DFT results

rev-vdW-DF2 predicts that the reaction CF3C(O)O* → CF2C(O)O* + F* on Ir(111) (remark: the barrier may be too low, as DFT didn't follow the whole path) has a C-F distance in the transition state (breaking bond) of 2.08 Å, a magnitude of the transition state's imaginary frequency (rigid slab) of 187 cm-1, a net Bader charge on the adsorbate in the transition state of -0.85 e and a zero-point correction to the forward barrier of -0.08 eV.
rev-vdW-DF2 predicts that CH3F(ads) → CH3(ads) + F(ads) on NiAl(110) with mixed Al/Ni termination has a C-F distance in the transition state (breaking bond) of 1.98 Å, a magnitude of the transition state's imaginary frequency (rigid slab) of 371 cm-1, a net Bader charge on the adsorbate in the transition state of -0.49 e and a zero-point correction to the forward barrier of -0.12 eV.
rev-vdW-DF2 predicts that the reaction CH3F* → CH3* + F* on Ru(0001) has a C-F distance in the transition state (breaking bond) of 1.77 Å, a magnitude of the transition state's imaginary frequency (rigid slab) of 280 cm-1, a net Bader charge on the adsorbate in the transition state of -0.41 e and a zero-point correction to the forward barrier of -0.22 eV.
rev-vdW-DF2 predicts that loss of one F atom from adsorbed CH3F to the surface, forming CH3* and F*, on Si-terminated WSi2(112) in the tetragonal phase has a C-F distance in the transition state (breaking bond) of 1.81 Å, a magnitude of the transition state's imaginary frequency (rigid slab) of 418 cm-1, a net Bader charge on the adsorbate in the transition state of -0.37 e and a zero-point correction to the forward barrier of -0.08 eV.
rev-vdW-DF2 predicts that CFO* dissociation to CO* + F* at the (110) surface of molybdenum has a C-F distance in the transition state (breaking bond) of 1.61 Å, a magnitude of the transition state's imaginary frequency (rigid slab) of 239 cm-1, a net Bader charge on the adsorbate in the transition state of -1.25 e and a zero-point correction to the forward barrier of -0.03 eV.
rev-vdW-DF2 predicts that CF3CO* dissociation to CF2CO* + F* at the (211) surface of rhodium has a C-F distance in the transition state (breaking bond) of 2.02 Å, a magnitude of the transition state's imaginary frequency (rigid slab) of 261 cm-1, a net Bader charge on the adsorbate in the transition state of -0.95 e and a zero-point correction to the forward barrier of -0.05 eV.
rev-vdW-DF2 gives CF2O* dissociation to CFO* + F* at the (110) surface of tungsten (remark: the saddle is mainly another motion than the bond's breaking) a C-F distance in the transition state (breaking bond) of 1.39 Å, a magnitude of the transition state's imaginary frequency (rigid slab) of 49 cm-1, a net Bader charge on the adsorbate in the transition state of -1.04 e and a zero-point correction to the forward barrier of 0.02 eV.
rev-vdW-DF2 gives surface decomposition of CH3F* to CH3* + F* on the Al termination of Al3Ta(110) a C-F distance in the transition state (breaking bond) of 1.84 Å, a magnitude of the transition state's imaginary frequency (rigid slab) of 510 cm-1, a net Bader charge on the adsorbate in the transition state of -0.46 e and a zero-point correction to the forward barrier of -0.10 eV.